Calculated properties

Task: estimate the r2SCAN+U result for Ni5SiO8 (space group F-43m).
Answer: highest magnetic moment on any atom 1.87 μ_B, saturation magnetisation μ_0M_s 0.35 T, absolute spin polarisation at the Fermi level 100 % and lowest energy among non-FM spin configurations, referenced to FM -124 meV per magnetic atom

Q: What does G0W0@r2SCAN give for ilmenite-type CuVO3 (space group R-3) (gap: G0W0, wavelength: 589, thickness: 30)?
A: The calculated G0W0 band gap to which the spectrum is shifted is 0.46 eV.

Q: What does r²SCAN give for cubic Al7Co9 (space group Pm-3m)?
A: The modulus of rigidity (G) is 120 GPa and the tensile modulus is 295 GPa.

Task: estimate the Boltzmann equation in the hybrid HSE06 result for rhombohedral AlBe3AgO5 (space group R3m) (temperature: 300).
Answer: average lattice thermal conductivity at room temperature from the Boltzmann transport equation (HSE06) 64.50 W/m·K, κ_L along the lowest-κ_L direction (HSE06, 300 K) 15.67 W/m·K, ratio of the largest to the smallest principal lattice thermal conductivity at room temperature calculated with the HSE06 hybrid functional 5.7, mode-averaged phonon linewidth normalized by frequency at room temperature with the HSE06 hybrid functional 0.5 % and fractional contribution of the wave-like channel to κ_ph at room temperature (BTE, HSE06 force constants) 0.00 %